DFT results

Ag3TaTe4 (space group P-43m), neutral Ag vacancy; r2SCAN meta-GGA; total magnetic moment change ΔM upon vacancy formation 0.00 Bohr magnetons
nickel tin oxide (Ni7SnO16) (space group P-3m1); r²SCAN+U+rVV10; magnetic moment per atom 0.0 μ_B/atom
BaGa2As2 (space group P21/c); HSE06 hybrid DFT; theoretical E_g 1.7 eV
tantalum antimonide (Ta3Sb) (space group Pm-3n), (211) facet; r2SCAN meta-GGA; surface energy per unit area 2.1 J m⁻²